Simulation summary

At the DFT-LDA level, Cu1 Ni2 (No. 164) (remark: doubtful: it includes the strain energy of another functional's geometry) shows a formation energy of 0.07 eV per atom.